First-principles data

LAK on r2SCAN geometries predicts that an O atom (bonded to 1 In, 1 Ga and 1 Zn; 3.32 Å from the defect) at interstitial H (charge +1; as a hydroxyl; nearest metals Ga at 2.3 Å, Zn at 2.4 Å, Ga at 2.5 Å, Zn at 2.7 Å and Ga at 2.9 Å) in amorphous InGaZnO_x (In/Ga/Zn molar ratio 1/2/1) (remark: such values missed their lab check; a learned potential made the glass) has an electric quadrupole coupling constant C_Q of the O-17 nucleus of 4.19 MHz.